{"formula": "ZrCoBi", "sg": "F-43m, No. 216", "xc": "r2SCAN+SOC", "volume [Å³/atom]": 19.7}
{"formula": "Ti3MoN2", "sg": "Imma, No. 74", "xc": "PBEsol", "volume [Å³/atom]": 12.0}
{"formula": "NaLuRuH6", "sg": "F-43m, No. 216", "xc": "r2SCAN+D3(BJ)-ATM", "volume [Å³/atom]": 8.9}
{"formula": "zinc-blende beryllium sulfide", "sg": "F-43m, No. 216", "xc": "LDA", "volume [Å³/atom]": 13.9}
{"formula": "YNiB2", "sg": "Amm2, No. 38", "case": "+0.75% uniaxial strain along [100]", "xc": "CHGNet 0.3.0 (machine-learned potential)", "volume [Å³/atom]": 13.7}
{"formula": "HfTiSi", "sg": "I4/mmm, No. 139", "xc": "HSE03", "volume [Å³/atom]": 17.1}
{"formula": "ZrNbN2", "sg": "Pmma", "xc": "MS-B86bl", "volume [Å³/atom]": 11.3}
{"formula": "Al2Se2Te", "sg": "I41md, No. 109", "case": "-3% uniaxial strain along [100]", "xc": "r²SCAN", "volume [Å³/atom]": 28.4}